[r²SCAN+rVV10] amorphous SiO2 surface with 1.4 free OH/nm², etch step (*O)3Si(OH) + H2O(g) + H2O(g) → (*O)2Si(OH)2 + *OH + H2O(g) (H2O breaking the Si-O back bond, with a second H2O as the proton's relay), initial d(Si-O) = 1.62, 1.63, 1.65, 1.66 Å at the reacting Si, 1.66 Å bond broken, cell area 1.45 nm² (remark: one patch of a glass that a learned potential made; one site of one small amorphous model; the surface is metastable, as it has a lower form; charges from the smooth valence density): Bader charge of the reacting Si atom at the transition state = 3.23 e
[r²SCAN+rVV10] β-phase Si3N4(0001) with surface densities of 6.0 nm⁻² for chlorine and 6.0 nm⁻² for NH, etch step Cl2(g) → Cl (near the surface, with no covalent bond to it) + Cl (on the site's own Si), with the surface's Si-Cl parted, which frees Cl, where Cl isn't free, but shares its unpaired electron with Cl, 2.6 Å away (the first reaction of Cl2 near the Si-N back bond (to *N) of (*N)2(*NH)SiCl), lateral cell area of 1.50 nm² (remark: its electronic state is in doubt): Bader charge of the reacting Si atom at the transition state = 3.11 e